Computed values

a-InGaZnO$_4$ (low density, 5.53 g/cc), O atom (neighbours In at 2.08 Å (which has 5 O), In at 2.12 Å (5 O), In at 2.33 Å (6 O), In at 2.34 Å (6 O)), no defects, quench #1 | LAK ΔSCF on r2SCAN geometries (remark: not checked against measurements; a learned potential made the glass) | O 1s binding energy relative to the average for oxygen in the defect-free film 0.03 eV
gas-phase dissociative ionization e⁻ + SnCl2(NMe3) → SnCl(NMe3) + Cl⁺ + 2 e⁻ | ωB97M-V//ωB97X-D3(BJ) (remark: not checked against measurements) | thermochemical threshold E$_{th}$(0 K) 17.17 eV
cobalt monosilicide (No. 198), shear displacement by [010] across the (001) plane, d = 1.28 Å between the atomic planes on either side of the cut | LDA on r2SCAN geometries (remark: not checked against measurements) | γ$_{usf}$ with in-plane atomic positions held fixed and relaxation along the plane normal 1871 mJ/m²
gas-phase dissociative ionization e⁻ + Co(allyl)(CO) → Co(CO)⁺ + allyl + 2 e⁻ | B2GP-PLYP-D3(BJ)//ωB97X-D3(BJ) (remark: not checked against measurements) | thermochemical threshold E$_{th}$(0 K) 9.57 eV
the gas-phase dissociative ionization e⁻ + Mg(NH2)(OtBu) → Mg(OtBu)⁺ (rearranged) + NH2 + 2 e⁻ | PBE0-D3(BJ)//ωB97X-D3(BJ) (remark: not checked against measurements) | thermochemical threshold E$_{th}$(0 K) 10.46 eV
hydroxylated monoclinic HfO$_2$($\bar{1}$11) with 2.3 terminal and 2.3 bridging OH/nm², reaction Mo(CO)6 → Mo(CO)5* + CO (neutral ligand's displacement), 1.31 nm² surface cell | HSE06-D3(BJ)//r2SCAN+rVV10 (remark: not checked against measurements; the barrier may be largely the molecule's release from another site) | E$_{TS}$ − E(separated reactants) 0.20 eV | reverse activation barrier measured from the adsorbed final state 0.77 eV
In-Ga-Zn oxide (amorphous, 3:1:1 metal atomic ratio), O atom (bonded to 3 In and 1 Zn; 3.42 Å from the defect) at interstitial H (charge +1; as a hydroxyl; nearest metals In at 2.5 Å, Zn at 2.6 Å, In at 2.8 Å, In at 2.8 Å and Zn at 2.8 Å) | r2SCAN meta-GGA (remark: such values missed their lab check; a learned potential made the glass; includes a lasting rearrangement of the glass) | oxygen-17 quadrupolar coupling C_Q 1.88 MHz | asymmetry parameter of the nuclear quadrupole interaction 0.62
amorphous Ga-Zn oxide (Ga:Zn = 5:1), O atom (bonded to 3 Ga; 3.52 Å from the defect) at interstitial H (charge -1; as a hydroxyl; nearest metals Ga at 2.3 Å, Zn at 2.8 Å, Ga at 3.0 Å, Ga at 3.1 Å and Ga at 3.1 Å) | r2SCAN meta-GGA (remark: not checked against measurements; a learned potential made the glass; metals trap two of the electrons, and in HSE06 such forms are almost never as stable as charge +1; without the cell's charged background, about 0.2 eV higher per unit of positive charge; with the core hole its sign may differ) | initial-state contribution to the O 1s binding energy shift from the average over O atoms in the defect-free film 0.53 eV | initial-state O 1s core-level binding energy shift relative to the same atom in the defect-free structure -0.35 eV